At the DFT (PBEsol) level, a film with its surfaces parallel to the (100) planes of ScNiSn (ca. 10 Å thick) shows a density of states within about 0.2 eV of the Fermi level of 0.617 states/eV per atom.
According to WC, HfZrO₄ (hafnium zirconate) in I4₁/a, tetragonal has a volume of 11 Å³ per atom.
According to v2-sregTM, a neutral cobalt-on-scandium antisite defect (Co_Sc) (12-fold site) in Sc₂Co₁₂P₇ in P6̄, hexagonal (42-atom supercell) has a net spin moment of the cell of 11.9 μB and a largest spin moment on one atom of 1.633 μB.
According to SOGGA11, a magnesium-for-titanium substitution (Mg_Ti) (6-fold site) in epsilon-titanium(II) oxide (1 of 18 replaced) (remark: doubtful: it includes the strain energy of another functional's geometry) has a substitution energy of 0.9 eV.
At the PET-OMat-S (machine-learned potential) level, a neutral zirconium vacancy (V_Zr) (site 2 of 3) in Zr₅Ru in P4/mmm, tetragonal (24-atom cell, Zr-rich growth conditions) shows a defect formation energy of 2.8 eV.
According to r2SCAN meta-GGA, an oxygen-for-nitrogen substitution (O_N) (site 1 of 3) in Hf₃Cr₂C₂N₃ in R3m, rhombohedral (1 of 12 replaced) (remark: doubtful) has a density of states within about 0.4 eV of the Fermi level of 0.379 states/eV per atom, a spin polarisation near the Fermi level of 5.34 %, a net spin moment of the cell of 8.72 μB and a largest spin moment on one atom of 2.573 μB.
At the DFT (PBEsol) level, a neutral indium-on-antimony antisite defect (In_Sb) (site 1 of 2) in In₄Sb₃Se in I4̄2m, tetragonal (32-atom supercell) shows a density of states within about 0.4 eV of the Fermi level of 0.207 states/eV per atom.
At the r²SCAN+SOC level, a neutral carbon vacancy (V_C) (site 3 of 3) in Ta₅Ti₃C₈ in C222, orthorhombic (32-atom supercell, elemental reference states) (remark: doubtful: it includes the strain energy of another functional's geometry) shows a defect formation energy of 0.9 eV.
According to r2SCAN meta-GGA, Ba4Sn11Ge in Imm2 has a mean distance from Sn to its 5 nearest neighbours of 3.090 Å.
At the r2SCAN meta-GGA level, Hf₃ZrCo₂ in Pmc2₁, orthorhombic shows a lattice constant a of 4.391 Å, a lattice constant b of 7.791 Å and a lattice constant c of 6.341 Å.
At the r²SCAN+D3(BJ) level, the (110) surface of Fr2Se3 in Cmc21 (19.5 Å film) shows an electron affinity of 2.6 eV.
According to r²SCAN+SOC, a neutral tungsten vacancy (V_W) (site 3 of 3) in W₂MoN₃ in P1, triclinic (36-atom supercell) has a density of states within about 0.4 eV of the Fermi level of 0.455 states/eV per atom.
At the r²SCAN+D3(BJ) level, PdZrMoSe6 in Cm shows a calculated band gap of 0.0 eV.
According to DFT-LDA, the neutral aluminum self-interstitial (Alᵢ) in Sr₄MoAlO₈ in Cmmm, orthorhombic (28-atom supercell, elemental reference states) (remark: doubtful: it includes the strain energy of another functional's geometry) has a defect formation energy of 1.9 eV.
According to HSE06+D3, an atomically thin sheet of ScTeI in Pmmn, orthorhombic (2 monolayers) has a calculated band gap of 1.5 eV.
At the WC level, an iodine-for-selenium substitution (I_Se) in rock-salt stannous selenide in Fm3̄m, cubic (1 of 16 replaced) (remark: doubtful) shows a substitution energy of 0.5 eV.
At the DFT (PBEsol) level, Pd3Tl2Se2 in R-3m shows a bulk modulus of 66 GPa.
At the DFT (PBEsol) level, Ca substituting for Y (14-fold site) in Y5Pd4In in P4/mmm (1 in 20) (remark: doubtful) shows a substitution energy of 0.2 eV.
According to r²SCAN+SOC, a (110) slab of ScBiSe in P4/nmm, tetragonal (8.1 Å thick film) (remark: doubtful: it includes the strain energy of another functional's geometry) has a surface energy of 0.4 J/m².
According to PET-OMAD-S (machine-learned potential), Hf₃ScZn₂Al₆ in R3m, rhombohedral has a transverse speed of sound in a polycrystal of 3.331 km/s and an elastic Debye temperature of 428.0 K.
According to r2SCAN meta-GGA, FePt₂Ni₅ in Cmmm, orthorhombic has a density of states within about 0.4 eV of the Fermi level of 0.907 states/eV per atom, a spin polarisation near the Fermi level of -64.80 % and a largest spin moment on one atom of 3.228 μB.
At the HSE06+D3(BJ) level, a neutral S interstitial in In3GaSe2S2 in Cm (24-atom cell, from the pure elements) (remark: doubtful: it includes the strain energy of another functional's geometry) shows a defect formation energy of 0.8 eV.
According to r²SCAN+SOC, a lithium-for-aluminum substitution (Li_Al) in Pt₂CuAl in P4/mmm, tetragonal (doped with 12.5% lithium) has a density of states within about 0.4 eV of the Fermi level of 0.260 states/eV per atom.
At the DFT (PBEsol) level, MgHgS₂ in Cm, monoclinic shows a lattice constant a of 7.097 Å, a lattice constant b of 3.776 Å, a lattice constant c of 7.041 Å, a density of 5.547 g/cm³, a mean distance to the nearest neighbour of 2.415 Å and a β of the conventional cell of 113.5 °.
According to r²SCAN+SOC, a lanthanum-for-calcium substitution (La_Ca) in SrCaGaSi in Amm2, orthorhombic (1 of 7 replaced) has a density of states within about 0.4 eV of the Fermi level of 0.374 states/eV per atom.
According to r2SCAN meta-GGA, a neutral gallium-on-arsenic antisite defect (Ga_As) (site 1 of 3) in GaAl₅As₄Sb₂ in P2, monoclinic (24-atom supercell) has a mean outward shift of the defect site's first shell of neighbours of 0.027 Å and a largest shift of a host atom of 0.132 Å.
According to r²SCAN+rVV10, ScCoIn₅ in P4/mmm, tetragonal has a density of states within about 0.4 eV of the Fermi level of 0.379 states/eV per atom.
At the HSE06 hybrid DFT level, a neutral Al-on-Mn antisite in MnCo2Al3 in P4/mmm (24-atom cell, from the pure elements) (remark: doubtful: it includes the strain energy of another functional's geometry) shows a defect formation energy of -0.1 eV.
According to HSE06 hybrid DFT, Mn3Fe2Ge3 in P63/mcm has a density of states within about 0.4 eV of the Fermi level of 0.324 states/eV per atom, a spin polarisation near the Fermi level of -8.36 % and a largest spin moment on one atom of 3.975 μB.
At the PBEsol+D3(BJ) level, Al₄P₂BiAs in I4̄, tetragonal shows a mean electron mass of 0.24 electron masses.
At the r²SCAN+SOC level, a (100) slab of Fr₂PtH₂ in I4/mmm, tetragonal (6.6 Å thick film) (remark: doubtful: it includes the strain energy of another functional's geometry) shows a surface energy of 0.5 J/m².
According to PET-OMat-S (machine-learned potential), Ta₅Nb₂Ni₆ in R3̄m, rhombohedral has a lowest optical phonon at the zone centre (negative if imaginary) of 79.49 cm⁻¹.